Computed values

formula & theory & remark & energy of substitutional Sb above the most favourable Sb configuration there [eV] & excess energy of the Sb_Cu–V_Cu defect complex over the most favorable Sb state there [eV] \\
\hline
Sb lattice diffusion in face-centred cubic Cu & PBEsol & the same calculation in r2SCAN missed its lab check & 0.00 & 0.84 \\